Task: estimate the rev-vdW-DF2 result for ordered GeWS1.5Se2.5 (P3m1, no. 156).
Answer: energy of formation -0.29 eV per atom

Q: What does hybrid DFT (HSE06) give for Ba2SrIrO6 (Fm-3m) (remark: doubtful: it includes the strain energy of another functional's geometry)?
A: The energy of formation is -2.08 eV per atom.

Q: What does DFT (LDA) give for a sheet of Ga3Tl3Se4Te2 (remark: doubtful: it includes the strain energy of another functional's geometry)?
A: The energy of formation is -0.22 eV per atom.

Q: What does rSCAN give for lanthanum silver nitride (La3AgN3) (P4/mmm, no. 123) (remark: doubtful: it includes the strain energy of another functional's geometry)?
A: The energy of formation is -1.26 eV per atom.